Computed values

At the LDA level, reidite (ZrSiO4) [I41/a] shows a min. optical phonon freq. at Γ (imag. as negative) of 202.8 1/cm.

According to CAM-B3LYP, tetragonal GaN₂Y [P-4m2] has a computed Eg of 4.6 eV.

At the GFN1-xTB (tight binding) level, rhombohedral ordered Sn₀.₅Ge₂.₅C [R3m] ((0001) biaxial strain, ε = +0.75%) shows a V/N of 20 Å^3/atom.

At the WC level, rhombohedral HgInPSe [R3m] shows a V/N of 27 Å^3/atom.

At the PBEsol+DMFT level, hexagonal CuGaMn [P6₃/mmc] (+2.4% (11-20) biaxial strain, out-of-plane dimension fixed) shows a computed Eg of 0.0 eV.

At the PET-OMat-S (machine-learned potential) level, ZrPt5As [P4/mmm] shows a Voigt–Reuss–Hill shear modulus of 53.94 GPa, a VRH Young's modulus of 147.2 GPa, an elastic constant C11 of 250.2 GPa, an elastic constant C12 of 150.9 GPa, an elastic constant C13 of 149.1 GPa and an elastic constant C33 of 227.5 GPa.

According to r2SCAN-L, MgZr2Sn [I4/mmm] has a density of states N(E) averaged over approximately EF ± 0.2 eV of 0.600 states/eV per atom and a Fermi velocity averaged over the Fermi surface of 4.185 10⁵ m/s.

At the PBEsol level, rhombohedral Ga₄InP₂Sb₃ [R3m] (at p = 4 GPa) shows a V/N of 25 Å^3/atom.

According to r2SCAN+SOC, CaLa2AuAl3Ge2 [Amm2] has a density of states N(E) averaged over approximately EF ± 0.2 eV of 0.420 states/eV per atom.

According to r²SCAN, triclinic Li₂Nb₅O₁₆Ta [P1] has a D_calc of 5.515 g cm⁻³, an average distance from each atom to its closest neighbor of 1.900 Å, a lattice parameter along the a axis of 5.026 Å, a lattice parameter b of 7.453 Å, a length of lattice vector c of 7.510 Å and a mean separation ⟨d⟩ between tantalum and its 6 closest neighbors of 2.009 Å.

At the HSE06+BSE level, trigonal ClIPb [P3m1] shows an index of refraction at 589 nm (excitons included) of 2.633.

At the PBEsol level, CdHgZn2Se4 [P-42m] shows a Voigt–Reuss–Hill shear modulus of 20.44 GPa, a VRH Young's modulus of 54.87 GPa, an elastic constant C11 of 73.15 GPa, an elastic constant C12 of 48.93 GPa and an elastic constant C13 of 50.12 GPa.